First-principles data

| Formula | Space group | System | Theory | Result |
|---|---|---|---|---|
| SnZn<sub>2</sub>Cd<sub>3</sub> | P4/mmm | - | BEEF-vdW | electronic DOS in a window of about ±0.4 eV centered on the Fermi energy 0.383 states/eV per atom |
| TaZrC<sub>2</sub> | P-3m1 | - | HSE06 hybrid DFT | electronic DOS in a window of about ±0.4 eV centered on the Fermi energy 0.198 states/eV per atom |
| Nb<sub>2</sub>MoTaTi<sub>2</sub>C<sub>6</sub> | C2 | ε<sub>biax</sub> = -1% in the (001) plane | HSE06 hybrid DFT | electronic DOS in a window of about ±0.4 eV centered on the Fermi energy 0.249 states/eV per atom; E<sub>strain</sub> 4.523 meV per atom; half-trace of the in-plane stress tensor (compression negative) -7.014 GPa |
| InCu<sub>2</sub>Rh | Cmmm | - | DFT-LDA | electronic DOS in a window of about ±0.4 eV centered on the Fermi energy 0.294 states/eV per atom |
| NiCo<sub>3</sub>La<sub>2</sub> | R-3m | - | WC | electronic DOS in a window of about ±0.4 eV centered on the Fermi energy 1.046 states/eV per atom; spin polarization ratio near the Fermi energy -32.02 %; maximum local spin moment 0.552 μ_B |
| In<sub>2</sub>SiSTe<sub>2</sub> | Fmm2 | - | r2SCAN meta-GGA | electronic DOS in a window of about ±0.4 eV centered on the Fermi energy 0.411 states/eV per atom |
| Rh<sub>2</sub>IrTe<sub>3</sub>S<sub>6</sub> | C2/m | - | optB86b-vdW | electronic DOS in a window of about ±0.4 eV centered on the Fermi energy 0.316 states/eV per atom |
| Ge<sub>2</sub>SnTe<sub>4</sub> | C2/m | - | rev-vdW-DF2 | electronic DOS in a window of about ±0.4 eV centered on the Fermi energy 0.430 states/eV per atom |